Simulation summary

crystal & method & remark & result \\
\hline
the reaction MoO(CH2CHCH2)* → MoO* + CH2CHCH2* on Mo(111) & optB88-vdW//rev-vdW-DF2 & the same calculation in rev-vdW-DF2 missed its lab check; DFT didn't follow the whole path & activation energy from the adsorbed reactant 0.53 eV \\
decomposition of surface-bound BH2F to surface-bound BH2 and fluorine adatom on Rh(100) & rev-vdW-DF2 & this method missed its lab check; the path may rise further; only an estimate, as no saddle converged; further bonds break past the saddle & activation energy from the adsorbed reactant 0.01 eV; transition-state level on the energy profile, with the gas-phase reactant as zero -0.09 eV \\
decomposition of adsorbed OC(O)CCO to adsorbed CC(O)O and adsorbed CO on the Ir(100) surface & r2SCAN+rVV10//rev-vdW-DF2 & the same calculation in rev-vdW-DF2 missed its lab check & activation energy from the adsorbed reactant 0.42 eV \\